First-principles data

| Compound | Case | Theory | Remark | Result |
|---|---|---|---|---|
| a-Hf2Si2O5N2 | reaction Si-O + NH3 → Si-NH2 + H-O of one molecule with one Si-O bond, for a typical Si–O bond of 1.65 Å, with 2 O and 2 N neighbors on the attacked Si and 1 Si and 2 Hf on the leaving O, whose other bonds make angles of 85° and 133° with this bond | PBE0-D3(BJ) on r2SCAN+rVV10 geometries | barely checked against measurements; a learned potential made the glass; other bonds change too; probably about 0.2 eV too low, to judge by coupled cluster on molecules; the search is unsure in glasses with a metal; the highest of 2 saddles; includes the molecule's move from another atom, where it may react more easily; a higher saddle may lie on the way | activation barrier (from the molecule's lowest state beside the bond) 1.83 eV |
| RuAl(110) with 1.0 F per nm² on its terrace | etch step *RuF3 + *F → RuF4(g) (the Ru is an adatom, and takes F from the terrace), cell area 1.00 nm² | rev-vdW-DF2//r2SCAN+rVV10 | not checked against measurements; a higher saddle may lie on the way; its electronic state is in doubt; r2SCAN+rVV10's magnetism here may be an artefact | activation barrier 1.15 eV; reverse barrier (from the adsorbed products) 0.14 eV |
| low-cristobalite SiO2(101) carrying 4.9 single (Q³) SiOH groups per 100 Å² | reaction Si-O-H* + ZrCl4 → Si-O-ZrCl3* + HCl (next cycle's ligand exchange; following O-H* + SiCl4 → O-SiCl3* + HCl and then O-SiCl3* + H2O → O-SiCl2(OH)* + HCl and then O-SiCl2(OH)* + H2O → O-SiCl(OH)2* + HCl and then O-SiCl(OH)2* + H2O → O-Si(OH)3* + HCl; the grafted Si is bonded to one O of the surface), simulation cell of area 1.63 nm² | r2SCAN+rVV10 | this method missed its lab check on barriers | activation barrier (from the adsorbed state) 0.87 eV; transition-state energy (relative to the separated reactants) -0.59 eV; reverse barrier (from the adsorbed products) 0.33 eV; overall barrier (largest rise from any state to a later one, desorption included) 0.91 eV |
| β-Si3N4(0001) with F and NH coverages of 6.0 and 6.0 nm⁻² | etch step (*N)SiF3 + CH3F(g) → *N(CH3) + SiF4(g) (CH3F breaking the last Si-N back bond; once the site has reacted with 2 HF), in-plane cell area of 1.50 nm² | RPBE//r2SCAN+rVV10 | r2SCAN+rVV10 missed its lab check on barriers | activation barrier (from the adsorbed state) 3.26 eV; transition-state energy (relative to the separated reactants) 3.31 eV; reverse barrier (from the adsorbed products) 4.15 eV; overall barrier (largest rise from any state to a later one, desorption included) 3.31 eV |
| hydrogen-passivated Si(100)-2×1 surface with one H bonded to each dimer Si atom | reaction Si-H* + PO(OMe)3 → Si-PO(OMe)2* + MeOH (ligand exchange on a hydrogen-ended surface), simulation cell of area 1.18 nm² | HSE06-D3(BJ)//r2SCAN+rVV10 with a ωB97M-V cluster correction | not checked against measurements | activation barrier (from the adsorbed state) 3.04 eV; transition-state energy (relative to the separated reactants) 2.46 eV; reverse barrier (from the adsorbed products) 2.41 eV; overall barrier (largest rise from any state to a later one, desorption included) 3.04 eV |
| GaN(0001) with H background coverage around the reaction site | reaction H2O(g) + CH3* → OH* + CH4(g) (exchange with a surface group; the molecule's H atom bonds to the surface group's C atom, and the rest of the molecule stays on the surface) at a surface Ga atom, 75% H coverage of the top-layer atoms, H bonded to a neighbouring Ga, lateral cell area 1.05 nm² | rev-vdW-DF2//r2SCAN+rVV10 | not checked against measurements | activation barrier (from the adsorbed state) 0.81 eV; transition-state energy (relative to the separated reactants) -0.37 eV; reverse barrier (from the adsorbed products) 0.46 eV |
| clean GaAs(111)B-2×2 | reaction Zn(C2H5)2(g) → ZnC2H5* + C2H5* (dissociative adsorption) at two atoms of one trimer (bare As and bare As), 1.66 nm² cell | r2SCAN+rVV10 | this method missed its lab check on barriers | activation barrier (from the adsorbed state) 0.65 eV; transition-state energy (relative to the separated reactants) 0.13 eV; reverse barrier 1.39 eV; overall barrier (largest rise from any state to a later one) 0.65 eV |
| hydrogen-terminated diamond(100) (2×1), a single H on every dimer atom | etch step (*C)2(*CH)CH → the surface without it + CH2(g) (CH2 leaving, with its neighbour's H), cell area 1.01 nm² | rev-vdW-DF2//r2SCAN+rVV10 | r2SCAN+rVV10 missed its lab check on barriers; a spin crossing wasn't calculated; for the first to leave a perfect terrace; its electronic state is in doubt; no saddle was found; other bonds change too | activation barrier 10.58 eV |